First-principles data

HSE06-D3(BJ)//r2SCAN+rVV10 run on Si(001)-(2×1):Br, neutral Bi atom on Si's site, 2.36 nm² slab cell (remark: r2SCAN+rVV10 missed its lab check; its electronic state is in doubt) finished: E_seg(9→1), top layer, negative = favourable = -0.41 eV, segregation energy from layer 9 to layer 2, negative if favorable = -0.22 eV, ΔE_seg (L9 → L3, trough site between dimer rows), <0 favourable = -0.14 eV, ΔE_seg (L9 → L3, sub-dimer-row site), <0 favourable = 0.05 eV, E_seg(9→4), inter-row site, negative = favourable = -0.18 eV, segregation energy to the 4th atomic layer from the 9th, under a dimer row (negative = energetically favored) = 0.11 eV